Within r2SCAN, ordered Ba0.25Sr0.75S [Pm-3m] is found to have an electron effective mass m* of 0.43 mₑ.
Experiment gives Ti (hexagonal, P63/mmc) at ambient pressure a resistivity of 48 μΩ cm (single crystal, along c, 298 K). Within PBEsol, titanium (Ti) [P6/mmm] (at 12 gigapascals) (remark: doubtful) is found to have a c-axis electron-phonon resistivity at 300 K of 37.43 micro-ohm cm.